{"compound": "yttrium nitride", "space_group": "Fm-3m", "system": "cell parameters taken from InN", "method": "GGA-PBE", "remark": "doubtful", "density of states within about 0.2 eV of the Fermi level [states/eV per atom]": 0.022}
{"compound": "Co4Ni3Cu", "space_group": "Pmmm", "system": "pressurized to 4 GPa", "method": "LDA", "density of states within about 0.2 eV of the Fermi level [states/eV per atom]": 1.242, "spin polarisation near the Fermi level [%]": -68.99, "largest spin moment on one atom [μB]": 1.530}
{"compound": "Ni2Cu3", "space_group": "R-3m", "method": "AM05", "density of states within about 0.2 eV of the Fermi level [states/eV per atom]": 0.683, "spin polarisation near the Fermi level [%]": -11.14}
{"compound": "CsSn2PCl6", "space_group": "P4/mmm", "method": "WC", "density of states within about 0.2 eV of the Fermi level [states/eV per atom]": 1.445}
{"compound": "PdTaVS6", "system": "ultrathin sheet", "method": "GGA-PBEsol", "density of states within about 0.2 eV of the Fermi level [states/eV per atom]": 0.563, "spin polarisation near the Fermi level [%]": 62.43, "largest spin moment on one atom [μB]": 1.338}
{"compound": "Mn2FeCo", "space_group": "P4mm", "system": "+1.5% biaxial strain in the (110) plane, other dimensions held", "method": "GGA-PBE", "density of states within about 0.2 eV of the Fermi level [states/eV per atom]": 0.894, "mean Fermi velocity [10⁵ m/s]": 1.944, "spin polarisation near the Fermi level [%]": 56.05, "largest spin moment on one atom [μB]": 2.732, "energy relative to the unstrained cell [meV/atom]": 6.249, "mean in-plane stress, positive in tension [GPa]": 5.978}
{"compound": "GaAl2", "space_group": "C2/c", "system": "at 8 GPa", "method": "GGA-PBE", "density of states within about 0.2 eV of the Fermi level [states/eV per atom]": 0.359}
{"compound": "PbAl2SnO6", "space_group": "P4/mmm", "method": "SCAN", "density of states within about 0.2 eV of the Fermi level [states/eV per atom]": 0.192}
{"compound": "TiWCN", "space_group": "R3m", "method": "r²SCAN", "density of states within about 0.2 eV of the Fermi level [states/eV per atom]": 0.316, "mean Fermi velocity [10⁵ m/s]": 6.463}
{"compound": "orthorhombic NiGe", "space_group": "Pnma", "system": "-3.6% biaxial strain in the (001) plane, other dimensions held", "method": "GGA-PBEsol", "density of states within about 0.2 eV of the Fermi level [states/eV per atom]": 0.297, "energy relative to the unstrained cell [meV/atom]": 43.82, "mean in-plane stress, positive in tension [GPa]": -16.16}
{"compound": "Li2NbOsS6", "space_group": "R-3", "system": "pressurized to 4 GPa", "method": "LDA", "density of states within about 0.2 eV of the Fermi level [states/eV per atom]": 0.688}
{"compound": "titanium monosilicide", "space_group": "Cmmm", "method": "LDA", "density of states within about 0.2 eV of the Fermi level [states/eV per atom]": 0.548}
{"compound": "Ti2PSn", "space_group": "P63/mmc", "method": "WC", "density of states within about 0.2 eV of the Fermi level [states/eV per atom]": 0.785}
{"compound": "copper(II) selenide", "space_group": "Fm-3m", "method": "SCAN", "density of states within about 0.2 eV of the Fermi level [states/eV per atom]": 0.506, "mean Fermi velocity [10⁵ m/s]": 8.413}
{"compound": "CaIn", "space_group": "Pm-3m", "system": "+2% uniaxial strain along [111], other dimensions held", "method": "PW91", "density of states within about 0.2 eV of the Fermi level [states/eV per atom]": 0.498, "mean Fermi velocity [10⁵ m/s]": 8.868, "energy relative to the unstrained cell [meV/atom]": 2.668, "uniaxial stress, positive in tension [GPa]": 1.408}
{"compound": "In2ClBr", "space_group": "Amm2", "system": "cell parameters taken from Li2ClBr", "method": "GGA-PBEsol", "density of states within about 0.2 eV of the Fermi level [states/eV per atom]": 0.272, "mean Fermi velocity [10⁵ m/s]": 4.306}